wurtzite GaN (P63mc), As on N's site next to B on Ga's site, charge +1, spin 1/2, about Cs symmetry, nucleus: Ga with 4 N at 1.95 to 2.10 Å, 3.12 Å from the atom with the most spin
functional: PBEsol on HSE06 geometries
quadrupole coupling eQVzz/h of ⁶⁹Ga: 20.3 MHz
net spin on the atom (in its Voronoi cell): 0.001 electrons